| Crystal | Space group | Case | expt. | Functional | Remark | Result |
|---|---|---|---|---|---|---|
| hexagonal Ba₂CuS₃ | P6̄ | cell parameters taken from Ba₂CuSe₃ | - | DFT (PBEsol) | - | density of states at the Fermi level 0.511 states/eV per atom; spin polarisation near the Fermi level -76.23 %; largest spin moment on one atom 0.328 μB |
| trigonal HfMoN | P3m1 | cell parameters taken from HfMoC | - | DFT (PBEsol) | - | resistivity times mean free path, ρλ (in the basal plane) 14.20 10⁻¹⁶ Ω m²; resistivity times mean free path, ρλ (along c) 13.69 10⁻¹⁶ Ω m² |
| trigonal Al₄SSeTe₂ | P3m1 | under 0.5 GPa pressure | - | PBE+D3(BJ) | - | volume 26.1 Å³/atom |
| Al4Se3S | R3m | - | - | PET-OMat-S+D3(BJ) (machine-learned potential) | - | volume 23.7 Å³/atom |
| rhombohedral Li₂NbO₆Ta | R3 | -3% uniaxial strain parallel to [0001] | - | optB88-vdW | doubtful | hole mass (harmonic mean over directions) 2.696 m_e |
| tetragonal O₆PbRu₂Sr | I4̄2m | - | - | WC | doubtful: it includes the strain energy of another functional's geometry | energy of formation -1.56 eV/atom |
| monoclinic Ge₃S₄Sn | Pm | - | - | rev-vdW-DF2 | doubtful | mean electron mass 0.25 m_e |
| orthorhombic lithium manganese phosphate | Pnma | - | - | DFT (r2SCAN) | not the ground state | net moment 0.71 μB/atom |
| rhombohedral HfN₄Zr₃ | R3̄m | -2.25% uniaxial strain parallel to [0001] | - | AM05 | - | density of states within about 0.2 eV of the Fermi level 0.291 states/eV per atom |
| trigonal CrMoN₂ | P3̄m1 | - | - | DFT (PBE) | doubtful | lattice constant a 2.795 Å; lattice constant c 5.397 Å; density 8.002 g/cm³; mean distance to the nearest neighbour 2.073 Å; shortest distance from N to its first shell of neighbours 2.041 Å; longest distance from N to its first shell of neighbours 2.168 Å |
| hexagonal AsMn₃Ni₃P₂ | P6̄2m | - | - | DFT (PBE) | not the ground state | net moment 0.86 μB/atom |
| trigonal CdO₂Zn | P3m1 | - | - | WC | - | lowest optical phonon at the zone centre (negative if imaginary) 37.69 cm⁻¹ |
| tetragonal bismuth oxybromide | P4/nmm | (001)-plane biaxial strain: +1.6% | - | PBE+D3(BJ) | - | mean electron mass 0.41 m_e |
| Al2SeS | - | sheet, -1% biaxial strain in its plane | - | MACE-MPA-0 (machine-learned potential) | - | energy relative to the unstrained cell 2.031 meV/atom; mean in-plane stress, positive in tension -1.157 N/m |
| cubic barium | Im3̄m | - | band gap = 0 eV (bcc, a metal, no gap) | PBEsol+D3(BJ) | - | calculated band gap 0.00 eV |
| Sc2Ru3Ni3C2 | P-4m2 | +2% biaxial strain in the (001) plane, other dimensions held | - | DFT (r2SCAN) | - | density of states within about 0.2 eV of the Fermi level 0.644 states/eV per atom; energy relative to the unstrained cell 15.34 meV/atom; mean in-plane stress, positive in tension 9.397 GPa |